magnesium boron nitride (Mg3BN3) (P4/mmm) was studied in HSE06, where its Debye characteristic temperature from elastic data equals 687.3 K.

CaMg5P4 (P-3m1) was studied in PBEsol, where its Debye characteristic temperature from elastic data equals 474.0 K.

Within SevenNet-l3i5 (machine-learned potential), Mg3CdZr4Zn4 (I4mm) (remark: doubtful: it relaxed to a cell whose proportions differ from the given one's by over 8%) is found to have a Debye characteristic temperature from elastic data of 211.6 K.

NbPtGe (P21/m) was studied in r²SCAN, where its Debye characteristic temperature from elastic data equals 318.2 K.

Li3AgCl4 (R3m) was studied in PBEsol, where its Debye characteristic temperature from elastic data equals 185.0 K.

Within PBEsol, CsLuSTe (R3m) is found to have a Debye characteristic temperature from elastic data of 203.8 K.

Mg2ZrTiN4 (P2/m) was studied in PBEsol, where its Debye characteristic temperature from elastic data equals 825.7 K.

Ca2PtSe (R-3m) was studied in PBEsol, where its Debye characteristic temperature from elastic data equals 244.6 K.

Within PBEsol, BaLuF5 (P4/mmm) is found to have a Debye characteristic temperature from elastic data of 370.7 K.

MgSc2ZrN4 (I-42m) was studied in PBEsol, where its Debye characteristic temperature from elastic data equals 477.9 K.

Pt3GeSi2 (C222) was studied in r²SCAN (remark: doubtful), where its Debye characteristic temperature from elastic data equals 118.7 K.

Within PBEsol, Cu2GaAlTe4 (I-4) is found to have a Debye characteristic temperature from elastic data of 238.5 K.

In4AlSb5 (Imm2) was studied in PET-MAD-S 1.6 (machine-learned potential), where its Debye characteristic temperature from elastic data equals 206.3 K.

Within PBEsol, AgCu2VSe4 (P-42m) is found to have a Debye characteristic temperature from elastic data of 210.1 K.

HfTaMo2 (P4/mmm) was studied in PBEsol, where its Debye characteristic temperature from elastic data equals 243.8 K.

MgCdO2 (I-42d) was studied in r²SCAN, where its Debye characteristic temperature from elastic data equals 352.6 K.

Within LDA, Rb2AlH5 (P4/mmm) is found to have a Debye characteristic temperature from elastic data of 341.8 K.

Within PET-OMat-S (machine-learned potential), NiGa2Se4 (I-42m) is found to have a Debye characteristic temperature from elastic data of 197.3 K.

Within r²SCAN, Sc2RuIr (P4/mmm) is found to have a Debye characteristic temperature from elastic data of 366.1 K.

Ga2AsSb (Pmm2) was studied in PET-OMAD-S (machine-learned potential), where its Debye characteristic temperature from elastic data equals 266.3 K.

potassium metagallate (KGaO2) (Pna21) was studied in HISS, where its Debye characteristic temperature from elastic data equals 391.0 K.

Within PBEsol, Ca2CdSi (Fm-3m) is found to have a Debye characteristic temperature from elastic data of 316.2 K.

Sn2GeSi5 (Pm) was studied in r²SCAN, where its Debye characteristic temperature from elastic data equals 401.9 K.

Within PBEsol, TaNiCu2 (P4mm) is found to have a Debye characteristic temperature from elastic data of 308.8 K.